Calculated properties

## gas-phase reaction BH2Et → BH3 + C2H4
ωB97M(2)//PBE0-D3(BJ) results
remark: not checked against measurements
reaction enthalpy ΔHr at T = 298 K: 141.1 kJ/mol